DFT results

DFT-HSE06 gives near-interfacial Si-site C in the SiO2/4H-SiC(11-20) system (2.1 Å into the amorphous SiO2 from interface 2, at a site bonded to 4 O) (remark: one site in one model; involves a charge that breaks a bond of the interface's own) a net spin moment (charge state -1) of 1 μB, a length of the C atom's shortest bond, to O (charge state -1) of 1.193 Å, an intrinsic atomic orbital (IAO) charge of the C atom (charge state -1) of 0.76 e and a largest Hirshfeld spin of one atom, on C (charge state -1) of 0.53 μB.
DFT-HSE06 predicts that nitrogen on the oxygen site near the interface of a-HfO2 on a-SiO2 (0.7 Å into the amorphous HfO2 from interface 1, at a site bonded to 1 Hf + 1 Si) (remark: one site in one model) has a net spin moment (charge state 0) of 1 μB, a length of the N atom's shortest bond, to Si (charge state 0) of 1.721 Å, an intrinsic atomic orbital (IAO) charge of the N atom (charge state 0) of -0.77 e and a largest Hirshfeld spin of one atom, on N (charge state 0) of 0.75 μB.